First-principles data

Q: What does HSE06 on r2SCAN geometries give for a Zn atom (neighbours O at 1.93, 2.00, 2.06 and 2.11 Å; nearest metal Zn at 2.70 Å; 3.72 Å from the defect) at an O vacancy holding one H (charge 0; as H on metal; the missing O was bonded to 1 Ga and 3 Zn; nearest metals Ga at 2.0 Å, Zn at 2.0 Å, Zn at 2.5 Å, Zn at 2.5 Å and Zn at 2.8 Å) in amorphous ternary oxide containing gallium and zinc in a mole ratio of 1 to 2 (remark: not checked against measurements; a learned potential made the glass; the isotropic part lacks core polarization; this form is never the stable one in HSE06)?
A: The isotropic ⁶⁷Zn hyperfine coupling is 10.5 MHz, the principal ⁶⁷Zn hyperfine value (smallest in size) is 9.5 MHz, the principal ⁶⁷Zn hyperfine value (middle in size) is 9.8 MHz and the principal ⁶⁷Zn hyperfine value (largest in size) is 12.2 MHz.

Task: estimate the rev-vdW-DF2 with HSE06 band edges result for gold on the aluminum site in ScAl₇N₈ (scandium aluminum nitride) in Cm (an ordered alloy, on the 2a site with 4 N neighbours at a mean 1.91 Å, with the pure elements as reservoirs) (remark: not checked against measurements).
Answer: formation energy with Fermi level in mid gap 7.02 eV and most stable charge with Fermi level in mid gap -2 e

Task: estimate the r²SCAN result for a near-interface V_P-H defect in an Al₂O₃/In-terminated InP(001) stack (2.0 Å into the InP from interface 1, the upper cation-terminated (001) face of InP against Al2O3) (remark: one site in one model; one charge is only metastable; the passivant doesn't stay bonded at the defect; includes a wider rearrangement of the stack; its depth differs with its charge; the same calculation in HSE06 missed its lab check).
Answer: transition level above valence band of InP (+2/+1) 1.16 eV

Q: What does ωB97X-D3(BJ) give for the transition state of the gas-phase protolysis TaH3Cp2 + PH3 → TaH2(PH2)Cp2 + H2 (singlet path)?
A: The magnitude of the imaginary frequency is 429 cm-1, the Ta-H distance (additional bond between the two reactants) is 1.93 Å, the Ta-H Mayer bond order (additional bond between the two reactants) is 0.28 and the total Hirshfeld charge on the first reactant's atoms is 0.14 e.

Q: What does DD-r2SCAN give for phosphorus in an interstitial position in Cu₂O (copper oxide) in Pn3̄m (in the lowest form on its migration path) (remark: a rival form or path lies close; not checked against measurements)?
A: The relaxation volume (charge +1, Fermi level at the valence band top) is 13.9 Å³ and the relaxation volume (charge +1, Fermi level at the conduction band bottom) is 17.2 Å³.

Q: What does PBEsol ΔSCF on HSE06 geometries give for an O atom (bonded to 2 Si at 1.63 to 1.72 Å with an angle of 135°; 2.9 Å from the defect's centre; 0.5 Å into the Si from the interface) at a Si vacancy (charge -2; 2.1 Å into the Si from the interface) in a stack of SiO₂ on (001) silicon under 1.5% in-plane biaxial compression (remark: atoms' shifts narrowly missed their lab check; one small model of the interface)?
A: The core-level O 1s binding-energy shift (relative to the same atom without the defect) is -1.26 eV, the initial-state part of the O 1s shift (relative to the same atom without the defect) is -0.99 eV and the final-state (screening) part of the O 1s shift (relative to the same atom without the defect) is -0.27 eV.

Task: estimate the LAK on r2SCAN geometries result for an O atom (bonded to 4 In; 3.51 Å from the defect) at an O vacancy holding one H (charge +1; as H on metal; the missing O was bonded to 4 In; nearest metals In at 2.0 Å, In at 2.0 Å, In at 2.3 Å, In at 3.6 Å and In at 3.6 Å) in non-crystalline In–Ga–Zn oxide with [In]:[Ga]:[Zn] = 5:1:3 (remark: such values missed their lab check; a learned potential made the glass).
Answer: quadrupole coupling C_Q of ¹⁷O 3.83 MHz

Task: estimate the ωB97X-D3(BJ) result for the transition state for protolytic cleavage in the gas-phase reaction of RuOF₄ and (CH₃)₃CNH₂ to form RuO((CH₃)₃CNH)F₃ plus HF (singlet path).
Answer: H-F distance (forming bond) 1.14 Å and H-F Mayer bond order (forming bond) 0.53

Q: What does r2SCAN on r2SCAN+rVV10 geometries give for Ta-doped 2H-MoS₂ (P63/mmc) with 3.12% of Mo sites substituted (5.8×10²⁰ cm⁻³) (bulk layered crystal, periodic array of neutral dopants, at the undoped r2SCAN+rVV10 lattice, no spin-orbit coupling) (remark: not checked against measurements)?
A: The band velocity relative to the undoped band's (corrected for the array's band folding, at the Fermi surface) is 0.98, the spectral weight kept by the unfolded band (at the Fermi surface) is 85 %, the share of the band on Ta (at the Fermi surface) is 4.1 % and the share of the band on the replaced atom before doping (at the Fermi surface) is 2.1 %.

Task: estimate the GGA-PBEsol result for an individual Zr adatom at the Hf(0001) B-step with triangular microfacets (remark: the same calculation in r2SCAN+rVV10 missed its lab check on barriers; the saddle is unconfirmed).
Answer: hopping barrier along the step's foot 0.133 eV

Task: estimate the optB86b-vdW on r2SCAN geometries result for scandium on the titanium site in Ti₂CN in I4₁/amd (an ordered alloy) (remark: not checked against measurements).
Answer: solution energy (against bulk Sc and bulk Ti) 0.28 eV

Q: What does rev-vdW-DF2//r2SCAN+rVV10 give for MeOH adsorbed on β-Si3N4(0001) with 6.0 Cl and 6.0 NH per nm² (coverage 0.67 per nm², intact) (remark: not checked against measurements)?
A: The adsorption energy (negative if bound) is -0.21 eV.

Task: estimate the r²SCAN result for an O atom (bonded to 2 Ga; 3.97 Å from the defect) at an O vacancy (charge 0; the missing O was bonded to 3 Ga; nearest metals Ga at 1.5 Å, Ga at 1.6 Å, Ga at 2.8 Å, Ga at 3.1 Å and Ga at 3.7 Å) in amorphous Ga-Zn oxide (Ga:Zn = 5:1) (remark: such values missed their lab check; a learned potential made the glass).
Answer: quadrupole coupling C_Q of ¹⁷O 5.62 MHz and field-gradient asymmetry η 0.69

Q: What does GGA-PBEsol give for Zn migration along the N-terminated Cu(111)/TiN(111) coincidence interface (matched at 4:3 surface cells, rotated by 30°, TiN strained by -2.4% and -2.4%) (remark: the same calculation in r2SCAN missed its lab check; an idealized interface)?
A: The energy of the substitutional Zn above the most stable state of Zn there is 0.00 eV and the energy of the pair of substitutional Zn and a vacancy on Cu sites above the most stable state of Zn there is 0.34 eV.

Q: What does RPBE//r2SCAN+rVV10 give for the reaction Si-H* + SiCl4 → Si-SiCl3* + HCl (ligand exchange on a hydrogen-ended surface) on Si₀.₅Ge₀.₅ (100) (2x1, H termination, 1 H/dimer atom) (1.22 nm² cell) (remark: not checked against measurements; one random arrangement of the alloy)?
A: The adsorption energy before reaction (negative if bound) is 0.26 eV, the reaction energy (from the separated reactants to the separated products) is 0.80 eV, the reaction energy (from the separated reactants to the adsorbed products, before desorption) is 0.84 eV and the desorption energy of the gaseous product is -0.04 eV.

Task: estimate the LAK on r2SCAN geometries result for an O atom (bonded to 2 In and 1 Ga; 2.87 Å from the defect) at interstitial H (charge +1; as a hydroxyl; nearest metals Ga at 2.5 Å, In at 2.7 Å, Ga at 2.9 Å, In at 3.1 Å and Zn at 3.1 Å) in amorphous InGaZnO₄ quenched at 3 K/ps (remark: such values missed their lab check; a learned potential made the glass).
Answer: quadrupole coupling C_Q of ¹⁷O 4.72 MHz